RPBE-D3//r2SCAN+rVV10 predicts that dried amorphous SiO₂ with strained, exposed Si sites, 1.4 free OH/nm² and adsorbed PH₃ (adsorbed as the whole molecule, 0.69 per square nanometre) (remark: the same calculation in r2SCAN+rVV10 missed its lab check; one small patch, and a learned potential made the glass; the surface is metastable, as it has a lower form) has an E_ad (negative values indicate attraction to the surface) of -0.58 eV.
LAK on r2SCAN geometries gives a Ga atom (bonded to 5 O; 3.45 Å from the defect) at an O vacancy (charge 0; the missing O was bonded to 3 In and 1 Zn; nearest metals Zn at 1.7 Å, In at 1.8 Å, In at 2.6 Å, In at 3.1 Å and In at 3.3 Å) in amorphous InGaZnO₄ cooled from the melt at 3 K/ps (remark: such values missed their lab check; a learned potential made the glass) a ⁷¹Ga quadrupolar coupling constant C_Q of 17.6 MHz.
LAK on r2SCAN geometries gives an O atom (bonded to 2 In and 1 Zn; 3.96 Å from the defect) at interstitial H (charge +1; as a hydroxyl; nearest metals Zn at 2.4 Å, Ga at 2.5 Å, In at 2.7 Å, Zn at 2.8 Å and Ga at 3.1 Å) in amorphous phase of In-Ga-Zn-O with 2:1:1 cation stoichiometry (remark: such values missed their lab check; a learned potential made the glass; the sign means little, as η is near 1) a ¹⁷O QCC (C_Q) of -2.55 MHz.
r²SCAN gives a Si dangling bond (backed by two N and one O) near the interface of Si2N2O on Si(001) (3.4 Å into the amorphous Si2N2O from interface 2, total charge 0, reaction: Si-F + H2O → Si-OH + HF) (remark: one path at one site in one model; the end differs between HSE06 and r2SCAN; not checked against measurements) a product-state energy referenced to the isolated neutral passivated defect and gaseous H₂O of 1.72 eV.